{"formula": "Ta4GaTeSe3S4", "sg": "R3m", "xc": "PBEsol", "transverse speed of sound in a polycrystal [km/s]": 2.180, "elastic Debye temperature [K]": 260.5}
{"formula": "YSc3In2N6", "sg": "Amm2, No. 38", "case": "neutral N vacancy defect (Vac_N) (next to 1 In and 5 Sc), 24-atom cell, μi = μi(pure element)", "xc": "PBEsol", "defect formation energy [eV]": 3.23}